Computed values

Task: estimate the DFT-PBE result for cubic Sn₃C₅ (space group P-43m, no. 215).
Answer: density of states at the Fermi energy 0.135 states/eV per atom

Q: What does DFT-PBE give for hexagonal Mn₃Ru₃AsP₂ (space group P-62m, no. 189)?
A: The density of states at the Fermi energy is 0.529 states/eV per atom, the spin polarization around the Fermi energy is -6.92 % and the largest local spin magnetic moment μ_spin is 3.436 μ_B.

Task: estimate the LAK result for TiVSi2 (space group Cmmm).
Answer: density of states at the Fermi energy 0.579 states/eV per atom

Task: estimate the WC result for trigonal FeMoPBi (space group P3m1, no. 156).
Answer: density of states at the Fermi energy 0.885 states/eV per atom, average v_F 2.515 10⁵ m/s, spin polarization around the Fermi energy -55.89 % and largest local spin magnetic moment μ_spin 1.391 μ_B

Q: What does DFT-r2SCAN give for RuRh (space group P2/m)?
A: The density of states at the Fermi energy is 1.049 states/eV per atom.

Q: What does DFT-PBEsol give for Ta2MoCd (space group Fm-3m) (remark: doubtful)?
A: The density of states at the Fermi energy is 0.202 states/eV per atom and the average v_F is 2.372 10⁵ m/s.

Q: What does DFT-PBE give for V2NbC3 (space group P-3m1)?
A: The density of states at the Fermi energy is 0.507 states/eV per atom.

Task: estimate the DFT-PBE result for orthorhombic NbMo (space group Cmmm, no. 65).
Answer: density of states at the Fermi energy 0.610 states/eV per atom, average v_F 7.843 10⁵ m/s, G_H 73.83 GPa, Young's modulus E in the Hill approximation 198.7 GPa, Poisson's ratio (Voigt–Reuss–Hill average) 0.346 and longitudinal wave velocity of the polycrystalline aggregate 5.796 km s⁻¹

Task: estimate the DFT-PBEsol result for orthorhombic Ni₂Ag₃Cu₂Ga (space group Pmmm, no. 47).
Answer: density of states at the Fermi energy 0.310 states/eV per atom

Task: estimate the r2SCAN+D3(BJ) result for cubic In₂O (space group Pn-3m, no. 224).
Answer: density of states at the Fermi energy 0.396 states/eV per atom

Task: estimate the BLYP result for rhombohedral Zr₃N (space group R-3c, no. 167) (-2.25% biaxial strain parallel to (0001)).
Answer: density of states at the Fermi energy 0.919 states/eV per atom, E(ε) − E(0) 13.04 meV per atom and ⟨σ_∥⟩ (tension positive) -4.967 GPa

Task: estimate the DFT (LDA) result for MoP (space group P63/mmc) (+3% biaxial strain in the (0001) plane).
Answer: density of states at the Fermi energy 0.406 states/eV per atom, average v_F 6.038 10⁵ m/s, E(ε) − E(0) 30.14 meV per atom and ⟨σ_∥⟩ (tension positive) 10.63 GPa

Task: estimate the DFT-PBEsol result for As2O5 (space group Cmmm).
Answer: density of states at the Fermi energy 0.195 states/eV per atom

Q: What does DFT-PBEsol give for hexagonal TiWAl (space group P-6m2, no. 187)?
A: The density of states at the Fermi energy is 0.454 states/eV per atom, the average v_F is 5.026 10⁵ m/s, the second-order elastic constant C11 is 341.2 GPa, the second-order elastic constant C12 is 117.5 GPa, the second-order elastic constant C13 is 51.38 GPa and the second-order elastic constant C33 is 417.6 GPa.

Q: What does DFT (LDA) give for Bi2Te3-type In2Te3 (space group R-3m)?
A: The density of states at the Fermi energy is 0.255 states/eV per atom.

Q: What does DFT (LDA) give for Nb2GeC (space group P3m1)?
A: The density of states at the Fermi energy is 0.773 states/eV per atom and the average v_F is 2.728 10⁵ m/s.

Q: What does DFT-PBE give for layered LiTiO₂ (uniaxially strained by +0.8% along [1-100])?
A: The density of states at the Fermi energy is 0.429 states/eV per atom, the average v_F is 4.035 10⁵ m/s, the E(ε) − E(0) is 0.640 meV per atom and the tension-positive uniaxial stress is 1.999 GPa.

Q: What does DFT-PBE give for rhombohedral Zn₅Ga₃ (space group R-3m, no. 166) (remark: doubtful)?
A: The density of states at the Fermi energy is 0.225 states/eV per atom.

Q: What does SCAN give for Ta2NbSi6 (space group C222) (-1.5% biaxial strain in the (001) plane)?
A: The density of states at the Fermi energy is 0.349 states/eV per atom.

Task: estimate the AM05 result for hexagonal RhAl (space group P-6m2, no. 187) (in the RhCo lattice).
Answer: density of states at the Fermi energy 0.573 states/eV per atom and average v_F 6.225 10⁵ m/s

Task: estimate the DFT-PBE result for hexagonal VN (space group P-62m, no. 189).
Answer: density of states at the Fermi energy 0.312 states/eV per atom and energy per atom referenced to the WC-type structure 152.3 meV per atom

Task: estimate the DFT-r2SCAN result for SnWS2Se2 (space group P3m1).
Answer: density of states at the Fermi energy 0.206 states/eV per atom

Task: estimate the PBE+SOC result for NiRhZnSi (space group F-43m) (at 6 GPa).
Answer: density of states at the Fermi energy 0.512 states/eV per atom and average v_F 6.371 10⁵ m/s

Q: What does AM05 give for tetragonal ScCd₄ (space group I4/m, no. 87)?
A: The density of states at the Fermi energy is 0.511 states/eV per atom.